VNICl3 in P-1, freestanding sheet, number of layers: 2
functional: rVV10
ionization potential: 6.63 eV